monoclinic SnGe2Br6 in C2/m, monoclinic by rVV10 => effective mass of electrons 0.37 m_e
monoclinic GeSSe in Cc, monoclinic by MS1 => effective mass of electrons 0.92 m_e
tetragonal Ta2Nb2Co4SiGe3 in I-42m, tetragonal by mBJ => effective mass of electrons 0.26 m_e
orthorhombic BeCdSe2 in Pmn21, orthorhombic by r2SCAN+D3(BJ)-ATM => effective mass of electrons 0.19 m_e
monoclinic Ca2Sn3PbTe6 in C2, monoclinic by vdW-DF3-opt1 (remark: doubtful) => effective mass of electrons 0.14 m_e
NaAg3Cl3Br in P4/mmm by r2SCAN => effective mass of electrons 0.29 m_e
monoclinic Li2GaAlSe2S2 in C2, monoclinic by r2SCAN => effective mass of electrons 0.27 m_e
rhombohedral Pb5S2Se2Te in R3m, rhombohedral by LDA (remark: doubtful) => effective mass of electrons 0.13 m_e
tetragonal Ca2PtH4 in I4/mmm, tetragonal by r2SCAN => effective mass of electrons 0.18 m_e
rhombohedral Hg2Zn3S5 in R3m, rhombohedral by PBEsol => effective mass of electrons 0.07 m_e
hexagonal LiCaAs in P63/mmc, hexagonal by WC => effective mass of electrons 0.46 m_e
tetragonal Hg2Mg2Se3Te in P-4m2, tetragonal by MS1 => effective mass of electrons 0.08 m_e
MgHg2ZnS4 in R3m by r2SCAN+rVV10 => effective mass of electrons 0.12 m_e
orthorhombic Ba2Lu2AgAuSe2Te4 in Amm2, orthorhombic by r2SCAN => effective mass of electrons 0.54 m_e
monoclinic Pb2Sn2Te3Se in Cm, monoclinic by EV93 => effective mass of electrons 0.16 m_e
monoclinic Bi3SbTe4Br4 in Cm, monoclinic by r2SCAN+D4 => effective mass of electrons 0.52 m_e